First-principles data

1. TaSnSe4 [P2/m]: PBE+D3(BJ) D(E) averaged from about 0.2 eV below to about 0.2 eV above EF 0.424 states/eV per atom